DFT results

fluorinated wurtzite ZnO(0001), with 5.6 bridging F per nm², recoil ejection of O from the surface, PKA: O with 4 O–Zn bonds to the surface, depth from topmost atom: 1.69 Å, E_PKA = 8.959 eV, direction: outward normal, cell: 1.08 nm², temperature: 0 K, one trajectory / r2SCAN molecular dynamics / local magnetic moment in the atomic spheres of the O at 58.63 fs: 1.39 μ_B / local magnetic moment in the atomic spheres of the O at 76.62 fs: 1.48 μ_B
clean (-111) surface of monoclinic ZrO2, recoil ejection of O from the surface, 13.18 eV recoil of the topmost O atom (2 O-Zr bonds to the surface) at 25° to the outward normal, random open azimuth, 1.33 nm² supercell, 0 K, one trajectory / r2SCAN molecular dynamics / local magnetic moment in the atomic spheres of the O at 58.09 fs: 1.20 μ_B